Simulation summary

## Cs4 F6 Pb1 [No. 167]
DFT (r2SCAN) results
field gradient Vzz (Pb): -1.15 ×10²¹ V/m²
field gradient's asymmetry (Pb): 0.00
field gradient Vzz (F): 2.47 ×10²¹ V/m²
field gradient's asymmetry (F): 0.29

## C10H9ClN4S [P-1]
r²SCAN+rVV10 results
field gradient Vzz (S): 22.6 ×10²¹ V/m²
field gradient's asymmetry (S): 0.41
quadrupole coupling size (S): 37.9 MHz
highest NQR line (S): 19.5 MHz
field gradient Vzz (Cl): 34.8 ×10²¹ V/m²
field gradient's asymmetry (Cl): 0.16